formula  system  functional  remark  result
a-InGaZnO (In:Ga:Zn = 3:1:2)  O atom (neighbours Zn at 1.99 Å (which has 4 O), In at 2.03 Å (4 O), In at 2.33 Å (4 O), In at 2.38 Å (6 O); 3.02 Å from the defect) at an O vacancy (charge +1; the missing O was bonded to 3 In; nearest metals In at 2.1 Å, In at 2.3 Å, In at 3.0 Å, Zn at 3.4 Å and Zn at 3.4 Å)  r²SCAN  a learned potential made the glass; it may ionize in a larger cell; this form is never the stable one in HSE06  net s spin on the atom (in its PAW sphere) 0.010 electrons; net p spin on the atom (in its PAW sphere) 0.087 electrons
adsorbed iridium cluster of 3 atoms on clean GaN(101̄0)  most stable structure located, not reacted with the substrate  r2SCAN+rVV10  this method missed its lab check  binding energy per atom against isolated adatoms (positive if bound) 1.37 eV; energy to detach one atom as an isolated adatom 2.08 eV; energy per atom relative to the bulk metal 2.42 eV; binding energy per atom against free atoms (positive if bound) 5.15 eV
CH₂NCH₂* → CH₂NCH* + H* on Cu(111)  -  RPBE//rev-vdW-DF2  not checked against measurements  reaction energy (each species adsorbed separately) 0.53 eV
Te-doped Si₃Ge (P-4m2, 1.5×10²¹ cm⁻³, 12.5% of Ge sites substituted)  ordered-alloy model without spin-orbit coupling, periodic arrangement of neutral dopant atoms, undoped bulk r2SCAN cell dimensions  LAK on r2SCAN geometries  the same calculation in HSE06 missed its lab check  theoretical change in the band gap on doping (between the host-like band edges) -0.408 eV